Computed values

In3Ir2SnSr2 (Cm, monoclinic) / r2SCAN / ε2^inter(0.5 eV) 50 / ε2^inter(0.75 eV) 36 / ε2^inter(1 eV) 24 / ε2^inter(1.25 eV) 22 / ε2^inter(1.5 eV) 19 / ε2^inter(2 eV) 11